First-principles data

compound & system & method & remark & segregation energy from a substitutional site in bulk TiSi2 (negative if bound) (most stable site) [eV] \\
\hline
Mn substituting for Si at the (011) twin boundary in C54 TiSi2 & one solute atom per 1.13 nm², with a the shortest axis and c the longest & PBEsol & not checked against measurements & -0.54 \\